{"compound": "gas-phase dissociative ionization e⁻ + GeH3(NMe2) → GeH2(NMe2) + H⁺ + 2 e⁻", "method": "r2SCAN-D4//ωB97X-D3(BJ)", "remark": "not checked against measurements", "Eth (thermochemical, 0 K) [eV]": 16.78}